1. Si: silicon with 2 O and 2 P added, and 2 Si removed, in charge state +1, structure aa85f3: PBEsol E − E_initial -0.23 eV